First-principles data

Crystal, System, Theory, Remark, "E_a for desorption of the gaseous product (Arrhenius, 250 °C) [eV]", log10 of the rate coefficient for desorption of the gaseous product in s⁻¹ at 250 °C
amorphous Si3N4 with 4.3 NH2 and 4.3 NH per nm², "reaction N-H* + Hf(MeCp)2Me2 → N-Hf(MeCp)2Me* + CH4 (Hf(MeCp)2Me2 = dimethylbis(methylcyclopentadienyl)hafnium), 2.33 nm² cell, gas at 10 Pa", transition-state theory on rev-vdW-DF2//r²SCAN+rVV10, not checked against measurements; its edge-sharing tetrahedra may be unusually reactive; one patch of a glass that a learned potential made; the slab has a lower form, 0.07, 12.8
a-SiO2 with a surface OH coverage of 4.1 per nm², "reaction O-H* + MoO2Br2 → O-MoO2Br* + HBr, in-plane cell area 1.45 nm², pressure of the gas 10 Pa", transition-state theory on ωB97M-V//r²SCAN+rVV10, not checked against measurements; one patch of a glass that a learned potential made; the slab has a lower form, 0.25, 12.6